Computed values

orthorhombic TiWMoSi$_{6}$ (#42) was studied in MACE-MPA-0 (machine-learned potential), where its atomic volume equals 13.5 Å3/atom.
A sheet of ZnCl2 (-1% biaxial strain in its plane) was studied in DFT (PBE), where its CBM depth below vacuum equals 3.28 eV.
monoclinic MgZnO$_{2}$ (#12) ([010] axis strained uniaxially by +2%) was studied in r²SCAN+D3(BJ)-ATM, where its atomic volume equals 9.5 Å3/atom.
tetragonal KNi$_{2}$Se$_{2}$ (#139) (biaxially strained by +1.6% in the (001) plane) was studied in DFT-LDA, where its density of states within about 0.2 eV of the Fermi energy equals 1.040 states/eV per atom.